Simulation summary

- CH2CCH2 adsorbate on Al/Cu-terminated η2-CuAl(001) slab (axes b < c < a): detailed balance with unit sticking on RPBE//rev-vdW-DF2 (remark: the same calculation in rev-vdW-DF2 missed its lab check on binding energies) log10 k_des(200 °C) in s⁻¹ 1.4, log10 k_des(300 °C) in s⁻¹ 4.3, log10 k_des(400 °C) in s⁻¹ 6.2
- cyclo[C(CHCH3)CHCHCHCH] species on mixed Ni/Si-terminated NiSi(010) (indexed in the b < a < c cell): detailed balance with unit sticking on optB88-vdW//rev-vdW-DF2 (remark: the same calculation in rev-vdW-DF2 missed its lab check on binding energies) log10 k_des(200 °C) in s⁻¹ -11.8, log10 k_des(300 °C) in s⁻¹ -6.3, log10 k_des(400 °C) in s⁻¹ -2.5
- Al/Ru-terminated RuAl(110) with adsorbed RuCl3: detailed balance with unit sticking on r²SCAN+rVV10//rev-vdW-DF2 (remark: the same calculation in rev-vdW-DF2 missed its lab check on binding energies; some starts fell apart, so it may be short-lived; the slab's lower magnetic state isn't used) log10 k_des(200 °C) in s⁻¹ -33.2, log10 k_des(300 °C) in s⁻¹ -24.1, log10 k_des(400 °C) in s⁻¹ -17.8
- Al(MeCp)(CH3)2 adsorbed on Al-terminated D023-ZrAl3(110): detailed balance with unit sticking on r²SCAN+rVV10//rev-vdW-DF2 (remark: the same calculation in rev-vdW-DF2 missed its lab check on binding energies; some starts fell apart, so it may be short-lived) log10 k_des(200 °C) in s⁻¹ 2.1, log10 k_des(300 °C) in s⁻¹ 5.1, log10 k_des(400 °C) in s⁻¹ 7.2
- cyclo[CH2CH2CH2CH2CH2CH2]* on Ir(100): detailed balance with unit sticking on r²SCAN+rVV10//rev-vdW-DF2 (remark: the same calculation in rev-vdW-DF2 missed its lab check on binding energies) log10 k_des(200 °C) in s⁻¹ 5.4, log10 k_des(300 °C) in s⁻¹ 7.2, log10 k_des(400 °C) in s⁻¹ 8.3
- Al(iPr-amd)Cl2 adsorbed on Al/Cu-terminated θ-CuAl2(101), iPr-amd: N,N'-diisopropylacetamidinate: detailed balance with unit sticking on r²SCAN+rVV10//rev-vdW-DF2 (remark: the same calculation in rev-vdW-DF2 missed its lab check on binding energies) log10 k_des(200 °C) in s⁻¹ 5.9, log10 k_des(300 °C) in s⁻¹ 8.3, log10 k_des(400 °C) in s⁻¹ 9.9
- Rh(hfac)(CO)2 adsorbed on Rh(100), hfac: hexafluoroacetylacetonate: detailed balance with unit sticking on RPBE//rev-vdW-DF2 (remark: the same calculation in rev-vdW-DF2 missed its lab check on binding energies) log10 k_des(200 °C) in s⁻¹ 4.9, log10 k_des(300 °C) in s⁻¹ 7.4, log10 k_des(400 °C) in s⁻¹ 9.2
- CH3CH(CH3)CH3 surface species on a NiAl(100) slab with aluminum termination: detailed balance with unit sticking on rev-vdW-DF2 (remark: this method missed its lab check on binding energies) log10 k_des(200 °C) in s⁻¹ 11.4, log10 k_des(300 °C) in s⁻¹ 12.0, log10 k_des(400 °C) in s⁻¹ 12.4